{"compound": "H-covered GaP(001)-2×2", "system": "neutral Si atom on P's site, 1 H/dimer, cell area 1.18 nm²", "method": "rev-vdW-DF2//r²SCAN+rVV10", "remark": "r2SCAN+rVV10 missed its lab check", "segregation energy from the ninth atomic layer to the top atomic layer (a covered site) (negative if favourable) [eV]": -0.91, "segregation energy from the ninth atomic layer to the top atomic layer (a threefold site next to one anion) (negative if favourable) [eV]": -0.39, "segregation energy E(atomic layer 3) − E(atomic layer 9) [eV]": -0.50, "ΔE_seg, 9th → 5th atomic layer (< 0 if favourable) [eV]": -0.03, "subsurface segregation energy from the ninth to the seventh atomic plane (negative if favourable) [eV]": -0.07}